DFT results

crystal  symmetry  system  method  remark  isotropic ¹⁷⁷Hf hyperfine coupling a [MHz]  axial ¹⁷⁷Hf hyperfine coupling b (A∥ = a + 2b) [MHz]
hafnia (HfO2)  Pca21  W atom occupying a Hf lattice site, charge -2, spin 1, about C1 symmetry, nucleus: Hf with 7 O at 2.06 to 2.21 Å, 3.45 Å from the atom with the most spin  PBEsol on HSE06 geometries  hardly checked against measurements for such a metal; this charge is never the stable one; the electron may be partly the host's own; the isotropic part lacks core polarization  7.72  0.23